Crystal; Symmetry; Case; Method; Remark; Result
CaAuZn3; C2/c; -; vdW-DF2; -; density of states within about 0.4 eV of the Fermi energy 0.448 states/eV per atom
Ag2SiS3; Cmc21; -; GW (G₀W₀@HSE06); -; calculated band-gap energy 2.8 eV
Ba2SnBiO6; Fm-3m; neutral Sn-on-Bi antisite, 40-atom cell, from the pure elements; PBEsol; -; energy of formation -2.0 eV
(110) B2 UAs surface; -; t_film = 7.3 Å; HSE06; -; electron work function 3.6 eV
Nb5C4N; R-3m; Se substituting for N, 1 in 4; SOGGA11; -; density of states within about 0.4 eV of the Fermi energy 0.376 states/eV per atom
(100) Na3VBr6 surface; C2; t_film = 6.7 Å; r²SCAN; doubtful: the cells may differ in a second way, such as a distortion that only some of them made, so their differences needn't come from the stated change; electron affinity (EA) 5.1 eV
ordered ScAs0.5Sb0.5; P63/mmc; tellurium on the antimony site (Te_{Sb}), 1 out of 8; HSE06; doubtful: it includes the strain energy of another functional's geometry; ΔE_sub -0.9 eV
Rh2Pd13; P-1; -; r²SCAN; -; volume per atom 15 Å3/atom
PbCd2SeTe2; Cm; -; r²SCAN; -; directional harmonic mean hole mass ⟨1/mh*⟩⁻¹ 0.669 m0
ordered Al0.75Ga0.25P0.5Sb0.5; Pm; -; r²SCAN; -; volume per atom 25 Å3/atom
Pd5Te; Cmmm; -; HSE06; -; density of states within about 0.4 eV of the Fermi energy 0.486 states/eV per atom
MnCo5Zn2; I4/mmm; -; r²SCAN; -; "transverse acoustic velocity vT in polycrystalline form 3.120 km s⁻¹; Debye temperature ΘD from the average sound velocity 456.9 K"
RuCo4Al2Si3; Amm2; -; MS-B86bl; -; total magnetic moment per atom 0.3 Bohr magnetons per atom
ScIrGa2; P21/m; Ta substituting for Sc, 1 in 8; HSE06; -; density of states within about 0.4 eV of the Fermi energy 0.422 states/eV per atom
HfZrN; P3m1; -; PET-OMat-S (machine-learned potential); without LO-TO splitting; highest phonon wavenumber at q = 0 (without LO–TO splitting) 478 1/cm
L12 Fe3Ga; Pm-3m; lead on the gallium site (Pb_{Ga}), 1 out of 8; optB88-vdW; -; "density of states within about 0.4 eV of the Fermi energy 0.665 states/eV per atom; spin polarization P close to the Fermi level -35.68 %; total magnetic moment per cell 55.01 μ_B; largest atomic spin magnetic moment 2.329 μ_B"